DFT results

Within DFT (r2SCAN), MoAl2Cu (space group Pmmm, no. 47) (in the unit cell of MoPt2Cu) is found to have a DOS near EF (about ±0.2 eV) of 0.569 states/eV per atom, a Fermi-surface average of vF of 4.767 10⁵ m/s, a direction-averaged ωp of 5.618 eV and an orientation-averaged ρλ product of 9.410 10⁻¹⁶ Ω m².

Within r²SCAN-L, Hf2Zr2CN3 (space group P4/mmm, no. 123) is found to have a DOS near EF (about ±0.2 eV) of 0.281 states/eV per atom.

YB6 (space group Pm-3m, no. 221) was studied in DFT (r2SCAN), where its DOS near EF (about ±0.2 eV) equals 0.118 states/eV per atom.

Within DFT (PBEsol), TaW3Rh2 (space group Cmmm, no. 65) is found to have a DOS near EF (about ±0.2 eV) of 0.530 states/eV per atom, a Voigt–Reuss–Hill shear modulus of 65.87 GPa, a VRH Young's modulus of 184.0 GPa, a direction-averaged ωp of 6.093 eV, an orientation-averaged ρλ product of 9.033 10⁻¹⁶ Ω m² and a Poisson's ratio νH in the Hill approximation of 0.397.

Lu3AgGa2 (space group P4/mmm, no. 123) was studied in r²SCAN+D3(BJ), where its DOS near EF (about ±0.2 eV) equals 0.569 states/eV per atom.

MoCo3 (space group I4/mmm, no. 139) (in the unit cell of MoPt3) was studied in DFT (r2SCAN) (remark: doubtful), where its DOS near EF (about ±0.2 eV) equals 0.945 states/eV per atom, its Fermi-surface average of vF equals 2.501 10⁵ m/s, its spin polarization near the Fermi level equals -27.58 % and its largest local spin magnetic moment μ_spin equals 1.859 μ_B.

Rh2CuV (space group Fm-3m, no. 225) (in the unit cell of Rh2CuPb) was studied in r²SCAN-L (remark: doubtful: the average over energy may be far from the value at the Fermi level itself, and can even change the other way), where its DOS near EF (about ±0.2 eV) equals 0.601 states/eV per atom.

BeAg2SnTe4 (space group I-42m, no. 121) (strained +2.25% in shear between [100] and [001]) was studied in DFT (LDA), where its DOS near EF (about ±0.2 eV) equals 0.204 states/eV per atom.